DFT results

crystal & symmetry & case & theory & result \\
\hline
ordered Hf$_{1.75}$Ti$_{0.25}$N & Imm2 & - & DFT (r2SCAN) & electronic density of states near the Fermi level (within about 0.4 eV) 0.394 states/eV per atom; highest zone-center phonon frequency of the computed cell 570.7 cm⁻¹ \\
Zr$_{2}$Pt & Immm & - & hybrid DFT (HSE06) & electronic density of states near the Fermi level (within about 0.4 eV) 0.451 states/eV per atom; arithmetic mean of the Voigt and Reuss shear moduli 63.04 GPa; E$_{Hill}$ 165.5 GPa; highest zone-center phonon frequency of the computed cell 245.7 cm⁻¹; Poisson's ratio (Hill) 0.313; longitudinal sound speed in the polycrystalline material 4.684 km s⁻¹ \\
Ga$_{3}$N$_{2}$As & P3m1 & under biaxial strain of +2% in the (10$\bar{1}$0) plane, other dimensions fixed & r²SCAN+rVV10+SOC & electronic density of states near the Fermi level (within about 0.4 eV) 0.089 states/eV per atom; elastic strain energy 10.63 meV/atom; average in-plane normal stress (+ tensile, − compressive) 5.564 GPa \\
MoSi$_{5}$C$_{6}$ & P3m1 & - & DFT (PBEsol) & electronic density of states near the Fermi level (within about 0.4 eV) 0.184 states/eV per atom; arithmetic mean of the Voigt and Reuss shear moduli 151.1 GPa; E$_{Hill}$ 369.9 GPa; elastic stiffness constant C$_{11}$ 455.3 GPa; elastic stiffness constant C$_{12}$ 125.0 GPa; elastic stiffness constant C$_{13}$ 85.20 GPa \\
Y$_{2}$O & Fddd & - & MS-PBEl & electronic density of states near the Fermi level (within about 0.4 eV) 0.632 states/eV per atom \\
YZrP & Fmmm & - & DFT (PBEsol) & electronic density of states near the Fermi level (within about 0.4 eV) 0.771 states/eV per atom; highest zone-center phonon frequency of the computed cell 291.0 cm⁻¹ \\
La$_{2}$Ni$_{2}$Zn & C2/m & - & AM05 & electronic density of states near the Fermi level (within about 0.4 eV) 0.794 states/eV per atom \\
Ba$_{4}$Mg$_{4}$Cu$_{3}$Ag & I4mm & - & DFT (PBEsol) & electronic density of states near the Fermi level (within about 0.4 eV) 0.744 states/eV per atom; arithmetic mean of the Voigt and Reuss shear moduli 9.33 GPa; E$_{Hill}$ 24.28 GPa; highest zone-center phonon frequency of the computed cell 247.7 cm⁻¹; ΔH$_{mix}$ relative to BaMgCu (P4/nmm) and BaMgAg (P4/nmm) 3.521 meV/atom; Poisson's ratio (Hill) 0.302 \\
ordered Sn$_{0.4}$Si$_{0.1}$Ge$_{0.5}$ & Cm & - & DFT (r2SCAN) & electronic density of states near the Fermi level (within about 0.4 eV) 0.040 states/eV per atom; highest zone-center phonon frequency of the computed cell 367.3 cm⁻¹; ΔH$_{mix}$ relative to Sn$_{2}$Si$_{3}$ (C2/m) and Sn$_{2}$Ge$_{3}$ (C2/m) 4.814 meV/atom \\
HfZr$_{3}$Zn$_{2}$N$_{2}$ & Cm & - & DFT (r2SCAN) & electronic density of states near the Fermi level (within about 0.4 eV) 0.408 states/eV per atom; highest zone-center phonon frequency of the computed cell 545.5 cm⁻¹; ΔH$_{mix}$ relative to Hf$_{2}$ZnN (R$\bar{3}$m) and Zr$_{2}$ZnN (R$\bar{3}$m) -5.572 meV/atom \\
Ti$_{2}$Mo$_{2}$Se$_{5}$Te$_{3}$ & P3m1 & (0001) biaxial strain, ε = +3% & vdW-DF-cx & electronic density of states near the Fermi level (within about 0.4 eV) 0.394 states/eV per atom; elastic strain energy 16.47 meV/atom; average in-plane normal stress (+ tensile, − compressive) 3.976 GPa \\
WIrRh$_{2}$ & Cmcm & - & hybrid DFT (HSE06) & electronic density of states near the Fermi level (within about 0.4 eV) 0.516 states/eV per atom; highest zone-center phonon frequency of the computed cell 247.8 cm⁻¹; ΔH$_{mix}$ relative to WIr$_{3}$ (P63/mmc) and WRh$_{3}$ (P63/mmc) -2.960 meV/atom \\
Al$_{2}$B$_{5}$N$_{6}$P & R3m & (0001) biaxial strain, ε = -1.5% & DFT (LDA) & electronic density of states near the Fermi level (within about 0.4 eV) 0.044 states/eV per atom \\
ordered Ta$_{2.5}$Nb$_{0.5}$Ru & I4/mmm & - & DFT (LDA) & electronic density of states near the Fermi level (within about 0.4 eV) 0.609 states/eV per atom \\
ZrTaAlC & Cm & - & TASK & electronic density of states near the Fermi level (within about 0.4 eV) 0.304 states/eV per atom \\
W$_{2}$Sn$_{2}$Te$_{5}$Se$_{3}$ & Pm & - & hybrid DFT (HSE06) & electronic density of states near the Fermi level (within about 0.4 eV) 0.284 states/eV per atom \\